{"compound": "C10H18CoN2O8", "space_group": "P21/c", "method": "r2SCAN+rVV10", "2p orbital population per C atom (occupied states)": 2.6, "C 2p-band center vs. VBM (occupied states) [eV]": -6.82, "2p orbital population per O atom (occupied states)": 4.8, "O 2p-band center vs. VBM (occupied states) [eV]": -5.29}
{"compound": "Mg5Au", "space_group": "P-62m", "method": "DFT (r2SCAN)", "5d orbital population per Au atom (occupied states)": 9.8, "band center ε_5d − E_F of occupied Au states [eV]": -5.01}
{"compound": "La3Sc2", "space_group": "R-3m", "method": "DFT (r2SCAN)", "5d orbital population per La atom (occupied states)": 2.5, "band center ε_5d − E_F of occupied La states [eV]": -1.09, "4f orbital population per La atom (occupied states)": 0.1, "band center ε_4f − E_F of occupied La states [eV]": -0.66, "3d orbital population per Sc atom (occupied states)": 1.6, "band center ε_3d − E_F of occupied Sc states [eV]": -0.77}
{"compound": "ZrPdAgIn", "space_group": "F-43m, no. 216", "method": "DFT (r2SCAN)", "5s orbital population per In atom (occupied states)": 1.2, "band center ε_5s − E_F of occupied In states [eV]": -6.37, "5p orbital population per In atom (occupied states)": 2.6, "band center ε_5p − E_F of occupied In states [eV]": -2.85}
{"compound": "V4GeC2", "space_group": "R-3m", "method": "DFT (r2SCAN)", "2p orbital population per C atom (occupied states)": 3.3, "band center ε_2p − E_F of occupied C states [eV]": -4.57}
{"compound": "BaSrLaWO6", "space_group": "P-1, no. 2", "method": "r2SCAN+U", "5p orbital population per Ba atom (occupied states)": 5.9, "Ba 5p-band center vs. VBM (occupied states) [eV]": -12.84, "5d orbital population per La atom (occupied states)": 1.3, "La 5d-band center vs. VBM (occupied states) [eV]": -4.43, "4f orbital population per La atom (occupied states)": 0.3, "La 4f-band center vs. VBM (occupied states) [eV]": -3.46}
{"compound": "ordered MgTe0.75S0.25", "space_group": "Pmn21, no. 31", "method": "r2SCAN+rVV10", "5s orbital population per Te atom (occupied states)": 1.9, "Te 5s-band center vs. VBM (occupied states) [eV]": -9.81, "5p orbital population per Te atom (occupied states)": 5.4, "Te 5p-band center vs. VBM (occupied states) [eV]": -1.28, "3p orbital population per S atom (occupied states)": 5.4, "S 3p-band center vs. VBM (occupied states) [eV]": -2.52}
{"compound": "SrInI3", "space_group": "Cmcm, no. 63", "method": "r2SCAN+rVV10", "5s orbital population per In atom (occupied states)": 2.0, "In 5s-band center vs. VBM (occupied states) [eV]": -2.52, "5p orbital population per In atom (occupied states)": 0.9, "5p orbital population per I atom (occupied states)": 5.6, "I 5p-band center vs. VBM (occupied states) [eV]": -1.71}
{"compound": "La8P3Se4F", "space_group": "R-3m, no. 166", "method": "r2SCAN+rVV10", "4p orbital population per Se atom (occupied states)": 4.5, "band center ε_4p − E_F of occupied Se states [eV]": -4.28, "2p orbital population per F atom (occupied states)": 5.6, "band center ε_2p − E_F of occupied F states [eV]": -7.38}
{"compound": "CoRu5Ir6", "space_group": "Immm, no. 71", "method": "DFT (r2SCAN)", "3d orbital population per Co atom (occupied states)": 7.6, "band center ε_3d − E_F of occupied Co states [eV]": -2.61, "4d orbital population per Ru atom (occupied states)": 7.2, "band center ε_4d − E_F of occupied Ru states [eV]": -3.28, "5d orbital population per Ir atom (occupied states)": 7.8, "band center ε_5d − E_F of occupied Ir states [eV]": -3.80}
{"compound": "VRh3", "space_group": "P63/mmc, no. 194", "method": "DFT (r2SCAN)", "3d orbital population per V atom (occupied states)": 3.8, "band center ε_3d − E_F of occupied V states [eV]": -2.23, "4d orbital population per Rh atom (occupied states)": 8.2, "band center ε_4d − E_F of occupied Rh states [eV]": -3.25}
{"compound": "Sc3Pt4In4", "space_group": "Immm, no. 71", "method": "DFT (r2SCAN)", "5p orbital population per In atom (occupied states)": 2.2, "band center ε_5p − E_F of occupied In states [eV]": -3.51}